{"compound": "AlNTi2", "space_group": "P63/mmc", "system": "migration of the B interstitial, in the fastest direction, within the (001) plane", "method": "r²SCAN+rVV10 + harmonic transition-state theory on rescaled r²SCAN geometries and vibrations", "remark": "not checked against measurements", "log₁₀ D (D in m²/s) at 100 °C": -22.7, "log₁₀ D (D in m²/s) at 400 °C": -15.5, "log₁₀ D (D in m²/s) at 800 °C": -12.2, "activation energy for diffusion from the Arrhenius slope at 400 °C [eV]": 1.19, "base-10 logarithm of the Arrhenius prefactor for diffusion in m²/s at 400 °C": -6.6}
{"compound": "NiSi", "space_group": "Pnma", "system": "Br migration by the interstitial mechanism, at rest Br takes a site of Si and pushes that atom out, in the fastest direction, along [010]", "method": "RPBE + harmonic transition-state theory on rescaled r²SCAN geometries and vibrations", "remark": "not checked against measurements; the small cell strains the interstitial, raising its energy; the small cell strains the saddle, raising its energy; one saddle of the network is mostly a move of host atoms, with an assumed prefactor; most of the impurity would be trapped at vacancies, so a measured diffusivity would be lower; reaching this path from the most stable site may cost more", "log₁₀ D (D in m²/s) at 100 °C": -32.3, "log₁₀ D (D in m²/s) at 400 °C": -20.9, "log₁₀ D (D in m²/s) at 800 °C": -15.7, "activation energy for diffusion from the Arrhenius slope at 400 °C [eV]": 1.87, "base-10 logarithm of the Arrhenius prefactor for diffusion in m²/s at 400 °C": -6.9}